Task: estimate the SevenNet-0 (machine-learned potential) result for trigonal C2Nb3VZn2 (P3m1).
Answer: lowest optical phonon at the zone centre (negative if imaginary) 53.50 cm⁻¹

Q: What does PET-OMAD-S (machine-learned potential) give for cubic AuBC4N4 (P-43m)?
A: The lowest optical phonon at the zone centre (negative if imaginary) is -37.24 cm⁻¹.

Task: estimate the r2SCAN result for monoclinic Pd3PtSn4 (Pm).
Answer: lowest optical phonon at the zone centre (negative if imaginary) 59.75 cm⁻¹

Task: estimate the PET-OMat-S (machine-learned potential) result for orthorhombic AgAl2Co4Cu (Cmmm) (biaxially strained by +4.5% in the (001) plane).
Answer: lowest optical phonon at the zone centre (negative if imaginary) -38.17 cm⁻¹

Q: What does r2SCAN give for trigonal IrO6PbRu (P312) (at 8 GPa)?
A: The lowest optical phonon at the zone centre (negative if imaginary) is -30.92 cm⁻¹.

Task: estimate the r2SCAN result for Li2InBS4 (I-4).
Answer: lowest optical phonon at the zone centre (negative if imaginary) 114.2 cm⁻¹, mean electronic relative permittivity 4.876, long-wavelength refractive index (mean over directions) 2.208 and birefringence (extraordinary less ordinary index) 0.074

Q: What does r2SCAN give for orthorhombic FH3K2Mg (Immm) (at 6 GPa)?
A: The lowest optical phonon at the zone centre (negative if imaginary) is 129.3 cm⁻¹, the mean electronic relative permittivity is 2.707 and the long-wavelength refractive index (mean over directions) is 1.645.

Task: estimate the HSE06 result for ScMoV4 (F-43m).
Answer: lowest optical phonon at the zone centre (negative if imaginary) -116.8 cm⁻¹